When an O vacancy near the interface of Al2O3 on cation-terminated In0.5Ga0.5As(001) (0.0 Å into the amorphous Al2O3 from interface 2, the lower cation-terminated (001) face of In0.5Ga0.5As against Al2O3, at a site bonded to 1 Al + 1 Ga + 1 In) is calculated with r2SCAN (remark: one site in one model; one charge is only metastable; not converged with the cell's size; a lower structure may be missing; the same calculation in HSE06 missed its lab check), the transition level above valence band of In0.5Ga0.5As (+2/0) is 0.75 eV.